[DFT (PBEsol)] trigonal SnGeSi (P3̄m1), [112̄0]–[11̄00] shear strain: +3.6%: electronic density of states near the Fermi level (within about 0.2 eV) = 0.068 states/eV per atom, E_strained − E_unstrained = 3.919 meV atom⁻¹, τ = 1.335 GPa
[PET-OMAD-S (machine-learned potential)] hexagonal Cu₃Pt (P6₃/mmc): θD from elastic constants = 282.4 K
[hybrid DFT (HSE06)] IrPSe (Pmn21): theoretical min. direct gap = 2.225 eV
[DFT (LDA)] trigonal ordered Cd₀.₅Mg₀.₅S₀.₂₅Se₀.₇₅ (P3m1): hole conductivity effective mass (directional harmonic mean) = 0.354 m0
[HSE06+D3] tetragonal SnMgO₂ (I4mm), +1% isotropic strain within the (100) plane: c = 9.327 Å, mass density = 4.327 g/cm^3, mean distance to the closest neighbouring atom = 2.046 Å, shortest O–X distance (X in the first shell) = 2.006 Å, distance from oxygen to the furthest atom in its first coordination sphere = 2.154 Å
[rev-vdW-DF2] Ga4AlAs3N2 (C2): theoretical Eg = 0.40 eV
[rVV10] WHfS3Se (P3m1) (remark: without LO-TO splitting): top zone-centre optical mode = 335 cm⁻¹
[DFT (PBEsol)] cubic FeSc₃O (Pm3̄m), -1% isotropic strain within the (111) plane: frequency of the lowest Γ-point optical mode (negative values denote imaginary frequencies) = 111.8 cm⁻¹
[DFT (PBEsol)] trigonal BGa₃Al₄N₈ (P3m1): frequency of the lowest Γ-point optical mode (negative values denote imaginary frequencies) = 68.96 cm⁻¹, relative permittivity εr (electronic contribution, averaged over directions) = 5.118, static refractive index n(0) averaged over directions = 2.262, optical birefringence (extraordinary minus ordinary) = 0.005
[DFT (PBEsol)] tetragonal AgNaCl₂ (P4̄m2): electron effective mass m* = 0.40 m0
[hybrid DFT (HSE06)] rock-salt ZnO, ε_[001] = -0.75%, uniaxial: theoretical min. direct gap = 3.733 eV; vs experiment: unstrained ZnO (P63mc): band gap 3.4 eV (298 K)
[LAK] trigonal ordered Mg₀.₅Cd₀.₅S (P3m1): relative energy E_rel (reference: P4̄m2 structure) = 4.25 meV atom⁻¹
[DFT (r2SCAN)] tetragonal ZnIrFe₂ (P4/mmm): volume = 13.0 Å^3/atom
[hybrid DFT (HSE06)] TiSiC2 (P3m1): theoretical Eg = 1.75 eV
[DFT (LDA)] monoclinic NiPt₂Co (P2/m), +1.2% isotropic strain within the (001) plane: net magnetization = 0.77 μ_B/atom
[PET-MAD-S 1.6 (machine-learned potential)] tetragonal SnHgCu₂Te₄ (I4̄2m), +2.25% biaxial strain in (001), no Poisson relaxation: E_strained − E_unstrained = 9.346 meV atom⁻¹, direction-averaged in-plane stress σip (positive for tension) = 2.093 GPa